Calculated properties

* Sc<sub>2</sub>(CO<sub>3</sub>)F<sub>4</sub> [#38]: hybrid DFT (HSE06) V/N 14.0 Å³ per atom